Simulation summary

HgAlSiSb3 in Pm, monoclinic by r2SCAN+rVV10 -> ΔEf -0.03 eV atom⁻¹
La2Co4Cu5Ag in Pmmm, orthorhombic, double counting: fixed, bands: r2scan, kelvin: 600 by r2SCAN+DMFT at 600 K with a fixed double counting -> proportion of states on the magnetic ions at the poorer edge of the DMFT band gap, defined as 0 if the gap is absent or set by a broad band 0.00 %
Ti2TaFe4Ru2Ge3 in I4/mmm, tetragonal by r2SCAN meta-GGA -> volume 12.9 Å3/atom
MnCoPt in Cm, monoclinic by r2SCAN meta-GGA -> mass density 12.06 g/cc, energy relative to the most stable decomposition products 294 meV/atom, cohesive energy Ec 4.76 eV atom⁻¹, N(EF) 0.51 per eV per atom
ordered Hg0.5Cd0.5Se in Pna21, orthorhombic by r2SCAN+rVV10 -> mass density 6.81 g/cc, energy relative to the most stable decomposition products 19 meV/atom, cohesive energy Ec 2.34 eV atom⁻¹
InAl2TiO6 in P-31m, trigonal by r2SCAN+U -> volume 12.3 Å3/atom
Sc2MnAlBi in P21/m by r2SCAN+rVV10 -> site magnetic moment (max.) 3.62 μB, saturation magnetization 0.00 T, Fermi-level spin polarization magnitude 0.00 %, energy of the lowest non-ferromagnetic order relative to the ferromagnetic state -121 meV per magnetic atom
Sc2TiO5 in Pnma, orthorhombic by r2SCAN meta-GGA -> mass density 4.06 g/cc, cohesive energy Ec 7.00 eV atom⁻¹
TaMoC2 in R-3m by r2SCAN meta-GGA -> B0 341 GPa
cadmium cyanamide(11-20) surface in R-3m, rhombohedral by r2SCAN meta-GGA -> specific surface energy 0.57 J m⁻²
Ag4MnO3S in P1, triclinic by r2SCAN+rVV10 -> ΔEf -0.89 eV atom⁻¹
RbTlGe2Te3 in P213 by r2SCAN+rVV10 -> mass density 5.71 g/cc, energy relative to the most stable decomposition products 88 meV/atom, cohesive energy Ec 3.02 eV atom⁻¹